| compound | symmetry | system | theory | remark | result |
|---|---|---|---|---|---|
| monoclinic gallia | - | gallium monovacancy, gallium site having 4 oxygen neighbours, mean distance 1.84 Å, excess of spin-up over spin-down worth 2 μB at charge -1 and 1 μB at charge -2, charge -1 relaxed to a metastable form | DD-r2SCAN | one charge is never the lowest (negative U) | ΔQ (-1/-2) 2.56 amu^½ Å; largest shift in atomic position between the relaxed -1 and -2 charge states 0.15 Å |
| amorphous SiO₂ with 4.1 OH per 100 Å² of surface | - | reaction OH* + nPrCOOH → C4H7O2* + H2O (nPrCOOH = butanoic acid), 1.45 nm² supercell, gas pressure 10 Pa | transition-state theory on rev-vdW-DF2//r2SCAN+rVV10 | this method missed its lab check on sticking probabilities; one patch of a glass that a learned potential made; the slab has a lower form | activation energy of the reaction from the adsorbed state, from the local Arrhenius slope at 250 °C 0.99 eV; common logarithm of the forward reaction rate coefficient (per second, from the adsorbed state) at 250 °C 3.1; lg(k_rev/s⁻¹), T = 250 °C 7.8; decadic logarithm of the reaction probability per incident molecule at 250 °C -4.4 |
| Cl adlayer on the mixed Hf/N-terminated HfN(100) surface | - | in-plane cell area 1.03 nm² | harmonic free energies on RPBE//rev-vdW-DF2 | not checked against measurements; rough, and ignores reactions | equilibrium adlayer density at 200 °C in 10 Pa Cl₂ 8.8 per nm²; equilibrium adlayer density at 300 °C in 10 Pa Cl₂ 8.8 per nm²; equilibrium adlayer density at 400 °C in 10 Pa Cl₂ 8.8 per nm² |
| clean RuAl(110) slab | - | Cl atom (in AlCl2; bonded to Al) of reacted AlCl3 (split into AlCl2 (on Ru) and Cl (on Al and Ru)), θ = 1.00 nm⁻² | r2SCAN ΔSCF on r2SCAN+rVV10 geometries | not checked against measurements; other products may be lower | Cl 2p3/2 binding energy shift relative to Cl bonded to Al in gas-phase AlCl₃ (work function of the adsorbate-free surface added) -3.24 eV; Cl 2p3/2 XPS shift due to initial-state effects, relative to Al-bound Cl in AlCl₃ vapor, after adding the work function of the surface without adsorbate -1.03 eV; final-state relaxation contribution to the Cl 2p3/2 chemical shift from chlorine bonded to aluminum in the free AlCl₃ molecule, vacuum-referenced by adding the adsorbate-free surface's work function -2.21 eV |
| gaseous cyclohexene | - | C atom (bonded to 2 H and 2 C; C-C 1.50 to 1.53 Å; one of 2 alike), isolated molecule | r2SCAN on r2SCAN+rVV10 geometries | - | ground-state QTAIM charge of C 0.05 e; QTAIM charge of C in the presence of the core hole, including the hole's charge -1.08 e |
| bare (0001) face of ruthenium | - | H2 adsorbed on a full inhibitor layer of ethanethiol (bound by EtSH → C2H5S* + ½ H2; 6.3 per nm²), A = 1.57 nm² per cell | r2SCAN+rVV10 | - | smallest adsorbate–substrate H–H separation 2.39 Å; Bader charge of the adsorbate 0.00 e |
| amorphous Si₃N₄ with surface densities of 4.3 NH₂ and 4.3 NH per nm² | - | SnCl4 adsorbed, 1.16 nm² supercell, gas pressure 10 Pa | transition-state theory on HSE06-D3(BJ)//r2SCAN+rVV10 | not checked against measurements; one patch of a glass that a learned potential made; the slab has a lower form | log10 of the equilibrium fractional coverage by the intact molecule at 250 °C, ignoring reactions 0.0 |
| gas-phase ion-pair formation e⁻ + Ru(chd)(CO)2 → Ru(CO)2⁻ + chd⁺ + e⁻ | - | chd: 1,3-cyclohexadiene | PBE0-D3(BJ)//ωB97X-D3(BJ) | not checked against measurements | thermodynamic threshold energy at 0 K 9.17 eV |
| zinc-blende indium(III) antimonide | - | substitutional ruthenium on the indium site | DD-RSH-CAM | this method missed its lab check | highest thermodynamically stable charge state 1 e; lowest stable charge state 0.00 e |
| tetragonal pentatungsten trisilicide | - | r2SCAN-relaxed structure | LAK + Boltzmann transport with a constant relaxation time | the same calculation in r2SCAN missed its lab check on Hall coefficients for a constant mean free path; a component's sign depends on the scattering that is assumed | ordinary RH at 295 K (H ∥ a, low-field limit, negative if electron-like) -2.62 ×10⁻¹⁰ m³/C; normal Hall coefficient at 295 K in a weak magnetic field parallel to c (negative for n-type conduction) 1.38 ×10⁻¹⁰ m³/C; directionally averaged low-field Hall coefficient R0 at T = 295 K -1.28 ×10⁻¹⁰ m³/C |
| Pca2₁ ZrO₂ with 12.5% Ti on the cation sites | - | 0 GPa, Zr₂₈Ti₄O₆₄ quasirandom supercell, single configuration, single domain, 1-axis on the long axis, 3-axis on the polarization vector as defined from cubic fluorite | HSE06 | not checked against measurements; uncertain, as one strain is very soft | d33 -6.2 pm/V; d31 -30.1 pm/V; d32 -3.6 pm/V; d15 -16.8 pm/V; d24 6.3 pm/V |
| HfO2/SiO2 on Si(001) | - | interstitial H (charge -1; 0.9 Å into the amorphous SiO2 from the Si/SiO2 interface at the channel's upper face; nearest its centre are H at 0.0 Å, Si at 1.5 Å and O at 2.3 Å) in a stack | PBEsol on HSE06 geometries | atoms' shifts narrowly missed their lab check; one small model of the interface | defect-induced Si 2p core-level binding-energy shift without final-state effects, for an individual atom 4.1 Å from the defect centre -0.48 eV; defect-induced Si 2p core-level binding-energy shift without final-state effects, for an individual atom 4.2 Å from the defect centre -0.39 eV |
| decomposition of surface-bound CH₃C(CH₂)C(CH₂)CH₂ to CH₂C(CH₂)C(CH₂)CH₂* and H* on Ru/Si-terminated CsCl-type RuSi (110) | - | - | r2SCAN+rVV10//rev-vdW-DF2 | not checked against measurements | ΔrE for separately adsorbed species 0.51 eV |
| a-InGaZnO₄ functionalized with OH at 6.9 groups/nm² | - | O atom (in C10H14InO4; bonded to C and In; accepting an H bond from O; one of 4 alike) of the adsorbed product of the step O-H* + In(acac)3 → O-In(acac)2* + Hacac, θ = 0.86 nm⁻² | PBEsol ΔSCF on r2SCAN+rVV10 geometries | not checked against measurements; one small patch, and a learned potential made the glass; the surface is metastable, as it has a lower form; the product may have lower forms | core-level O 1s binding-energy shift (relative to O bonded to C and In in gaseous In(acac)3) -0.41 eV |
| amorphous Al2O3 with 7.2 OH per nm² | - | surface Al atom (bonded to 4 O, and to F of the adsorbate; 1.5 Å below the adsorbate-free surface's top heavy atom) beside reacted ClF3 (split into ClFO (with O from the slab, with no bond to the surface) and 2 × F (on Al)), coverage 0.90 per nm² | PBEsol ΔSCF on r2SCAN+rVV10 geometries | its lab check passed, but had no case like this; one small patch, and a learned potential made the glass; the surface is metastable, as it has a lower form; other products may be lower | binding energy offset of the aluminum 2p3/2 photoemission peak from the substrate's own peak 0.65 eV |
| copper | No. 225 | (211) cleavage, cleaved between atomic layers spaced 0.73 Å apart | PBEsol on rescaled r2SCAN geometries | not checked against measurements | ideal work of separation to form two surfaces relaxed with (1×1) periodicity 3.76 J/m^2; unrelaxed cleavage energy (total for both faces) 3.85 J/m^2; critical stress σc for rigid cleavage, estimated at the r²SCAN peak-stress opening 23.8 GPa |
| loss of neutral OH from LaO(OH)⁻ to form LaO⁻ in the gas phase | - | - | ωB97M-V//ωB97X-D3(BJ) | not checked against measurements | fragmentation energy at 0 K 4.36 eV |
| tantalum metal | No. 229 | H-N interstitial pair, 108-site cell, d(H–N) = 3.22 Å, 1 host neighbor in common, CN(H–Ta) = 4, CN(N–Ta) = 6 | PBEsol on rescaled r2SCAN geometries | not checked against measurements | pair binding energy (positive when binding is favorable) -0.151 eV |
| Hf₉Ni₁₁ | No. 87 | r2SCAN-relaxed structure | HSE06 + Boltzmann transport with a constant mean free path | the same calculation in r2SCAN missed its lab check | Hall carrier density at 295 K from the absolute value of the average Hall coefficient 0.967 ×10²² cm⁻³; μH(295 K) per nm of mean free path 2.60 cm²/Vs |
| the reaction cyclo[CH(SiCl3)CHCHCHCH]* → (Cp)* + SiCl3* on Si-terminated C54-TiSi2(111) | - | - | RPBE//rev-vdW-DF2 | a lower path, on which other bonds change too, may exist; the reactant is unbound in this method, so this means little | activation energy (Ea) relative to the adsorbed reactant state 1.50 eV |
| gas-phase oxidative addition Ir(hfac)(CO)2 + H2 → IrH2(hfac)(CO)2 | - | hfac: hexafluoroacetylacetonate | transition-state theory with Eckart tunneling on PW6B95-D3(BJ)//ωB97X-D3(BJ) | the same calculation in ωB97M-V missed its lab check on rates; may be far slower at low pressure | log₁₀[k∞(100 °C)/(cm³ molec⁻¹ s⁻¹)] -25.9; log₁₀[k∞(200 °C)/(cm³ molec⁻¹ s⁻¹)] -22.9; log₁₀[k∞(300 °C)/(cm³ molec⁻¹ s⁻¹)] -20.9; log₁₀[k∞(400 °C)/(cm³ molec⁻¹ s⁻¹)] -19.5 |
| Mn at the coherent interface of Rh(111) with Ru(0001) | - | one solute atom per 0.75 nm², matched at 1:1 surface cells, rotated by 0°, Ru strained by -0.6% and -0.6% | RPBE | not checked against measurements; an idealized interface, with no sites tried inside the Ru | minimum segregation energy over all sites, relative to a substitutional site in bulk Rh (negative if bound) 0.02 eV |
| surface-bound CH₃N(CH₃)CH₂CHN(CH₂)CH₃ on silicon-terminated NiSi₂(111) | - | - | RPBE//rev-vdW-DF2 | the same calculation in rev-vdW-DF2 missed its lab check | ΔEf (vs. CH₄(g), NH₃(g), H₂(g)) 8.00 eV |
| 3-layer stack of WSi2N4 in AbBcBbA CaAbAaC AbBcBbA stacking | - | site letters run upward through the stack, cations lowercase and anions uppercase | LDA | not checked against measurements | vertical distance between the adjacent surface atomic planes of layers 1 and 2, counted from the bottom 3.000 Å; vertical distance between the adjacent surface atomic planes of layers 2 and 3, counted from the bottom 3.000 Å |